Simulation summary

hybrid DFT (HSE06) gives SrZnGa2(0 0 1) (Cmcm) (10.1 Å film) a density of states N(E) averaged over approximately EF ± 0.2 eV of 0.540 states/eV per atom.

hybrid DFT (HSE06) gives Sc2Cr2CSi2 (C2/m) a density of states N(E) averaged over approximately EF ± 0.2 eV of 0.197 states/eV per atom.

hybrid DFT (HSE06) predicts that Pd3AgTe (P21/m) has a density of states N(E) averaged over approximately EF ± 0.2 eV of 0.274 states/eV per atom.

DFT (PBEsol) gives the (100) surface of Ta2Mo (C2/m) (8.0 Å film) a density of states N(E) averaged over approximately EF ± 0.2 eV of 1.121 states/eV per atom.

r2SCAN-L predicts that NpS2 (P4/nmm) has a density of states N(E) averaged over approximately EF ± 0.2 eV of 1.180 states/eV per atom, a spin polarization ratio near the Fermi energy of 74.79 % and a maximum site-projected spin moment of 3.561 Bohr magnetons.

hybrid DFT (HSE06) predicts that ZrTaC2(1 0 1) (P4/nmm) (9.1 Å film) has a density of states N(E) averaged over approximately EF ± 0.2 eV of 0.165 states/eV per atom.

r2SCAN+SOC gives Y7Pt2Se2(0 1 0) (Imm2) (7.5 Å film) a density of states N(E) averaged over approximately EF ± 0.2 eV of 1.113 states/eV per atom.

hybrid DFT (HSE06) predicts that YNiSn(10-10) (P-62m) (12.5 Å film) has a density of states N(E) averaged over approximately EF ± 0.2 eV of 0.500 states/eV per atom.